Calculated properties

r2SCAN gives monoclinic Na3Cd2SbS6 [C2/m, #12] a computed direct band gap of 1.16 eV and a computed band gap in the presence of spin-orbit coupling of 1.10 eV.
r2SCAN predicts that cubic NaLi4Cu3F12 [Im-3, #204] has a site-resolved magnetic moment (Cu) of 0.52 Bohr magnetons and a site-resolved magnetic moment (F) of 0.04 Bohr magnetons.
r2SCAN gives Fe5Pd6Au [Immm] an E_form of -0.12 eV atom⁻¹.
r2SCAN predicts that monoclinic Dy3Si3O10F [P2_1/c, #14] has an electron effective mass of 0.53 m_e.
r2SCAN gives trigonal Sr2Pd4InSn [P-3m1, #164] a real dielectric function ε_1(633 nm) of -3.2 and an imaginary part of the relative permittivity at 633 nm of 6.2.
r2SCAN+rVV10 gives orthorhombic Ba2CdSe3 [Pnma, #62] a principal EFG component V_zz at the Cd site of -1.39 ×10²¹ V/m² and an EFG asymmetry parameter η at the Cd site of 0.11.
r2SCAN predicts that monoclinic CeRuSn [C2/m, #12] has a Drude plasma energy ħΩ_p of 1.55 eV, an rms electron group velocity at E_F of 1.89 ×10⁵ m/s, a ρ·λ of 41.0 ×10⁻¹⁶ Ω m², an ω_p,min of 1.19 eV, a ħω_p (max) of 1.81 eV and a best-axis ρλ of 32.1 ×10⁻¹⁶ Ω m².
r2SCAN predicts that LaSbP2 [Cm] has a distance between the nearest antimony and phosphorus atoms of 2.46 Å and a distance between the nearest lanthanum and phosphorus atoms of 3.00 Å.
r2SCAN gives trigonal ScHfCu2Ge2 [P3m1, #156] a ρλ along the worst axis of 27.7 ×10⁻¹⁶ Ω m².
r2SCAN gives orthorhombic perovskite calcium iridate an average Bader volume of Ca of 10.8 Å^3, an average Bader volume of Ir of 12.3 Å^3 and an average Bader volume of O of 11.3 Å^3.
r2SCAN gives monoclinic K2Tc3S6 [C2/c, #15] a m_e* (DOS) of 25 m_e, an effective DOS N_c (T = 300 K) of 3.1e+21 cm^-3, a CB1–CB2 separation of 0.00 eV, an effective mass of a hole (m*_h) of 1.7 m_e, a valence band DOS mass of 2.2 m_e and a VB effective density of states at room temperature of 8.2e+19 cm^-3.
r2SCAN gives monoclinic RaY2Si3O10 [P2_1/m, #11] an E_form of -3.43 eV atom⁻¹.